DFT results

HSE06 gives a vacant O site in hafnium dioxide (space group Pca21) (on the O site with 4 Hf neighbours at a mean 2.18 Å, net spin 1 μB at charge +1 and 0 μB at charge 0, in a metastable form at charge +1) a mass-weighted displacement ΔQ between the charge states (+1/0) of 3.20 amu^½ Å and a largest displacement of an atom between the charge states (+1/0) of 0.11 Å.